First-principles data

formula & symmetry & functional & bulk modulus B [GPa] \\
\hline
Ba1 Pt1 Si1 & P2$_{1}$3, No. 198 & r²SCAN & 81 \\